Computed values

According to r2SCAN+SOC, hole-type charge carriers in CaAu2(SO4)4 in #12 (remark: The holes are so heavy that they may hop rather than move in bands, which the calculation assumes) has a Seebeck coefficient at 600 K and a carrier concentration of 1e+18 cm⁻³ of 796 μV/K, a Seebeck coefficient at 600 K and a carrier concentration of 1e+19 cm⁻³ of 598 μV/K, a Seebeck coefficient at 600 K and a carrier concentration of 1e+20 cm⁻³ of 399 μV/K and a Seebeck coefficient at 600 K and a carrier concentration of 1e+21 cm⁻³ of 197 μV/K.
At the HSE06+SOC level, holes in Mg2CdTeSe2 in Cmc21 shows a Seebeck coefficient at 600 K and a carrier concentration of 1e+18 cm⁻³ of 673 μV/K, a Seebeck coefficient at 600 K and a carrier concentration of 1e+19 cm⁻³ of 475 μV/K, a Seebeck coefficient at 600 K and a carrier concentration of 1e+20 cm⁻³ of 282 μV/K and a Seebeck coefficient at 600 K and a carrier concentration of 1e+21 cm⁻³ of 114 μV/K.
At the r2SCAN+SOC level, n-type carriers in TlLuS2 in #166 shows a Seebeck coefficient at 600 K and a carrier concentration of 1e+18 cm⁻³ of -661 μV/K, a Seebeck coefficient at 600 K and a carrier concentration of 1e+19 cm⁻³ of -463 μV/K, a Seebeck coefficient at 600 K and a carrier concentration of 1e+20 cm⁻³ of -268 μV/K and a Seebeck coefficient at 600 K and a carrier concentration of 1e+21 cm⁻³ of -100 μV/K.
According to HSE06+SOC, hole-type charge carriers in Ta2O5 in #8 has a Seebeck coefficient at 600 K and a carrier concentration of 1e+18 cm⁻³ of 791 μV/K, a Seebeck coefficient at 600 K and a carrier concentration of 1e+19 cm⁻³ of 593 μV/K, a Seebeck coefficient at 600 K and a carrier concentration of 1e+20 cm⁻³ of 395 μV/K and a Seebeck coefficient at 600 K and a carrier concentration of 1e+21 cm⁻³ of 203 μV/K.